Q: What does r2SCAN give for the Zr2IrZn (001) surface (space group #11)?
A: The WF is 2.92 eV.

Task: estimate the r2SCAN result for the ordered Hf0.5Zr2Ti0.5Si2 (121) surface (space group #83) (remark: on (121), O next to Hf and Zr, H to Si and Zr).
Answer: energy barrier for H2O dissociation from the molecularly adsorbed state (r²SCAN) 0.17 eV and transition-state (TS) energy for H2O splitting at the r2SCAN level -1.21 eV